First-principles data

AlPS4 (space group P-42c) (+0.8% equibiaxial strain in (001)) was studied in DFT-LDA, where its theoretical band gap E_g equals 2.25 eV.
ZrW2Mo (space group P2/m) (pressurized to 10 GPa) was studied in DFT (PBE), where its theoretical band gap E_g equals 0.00 eV.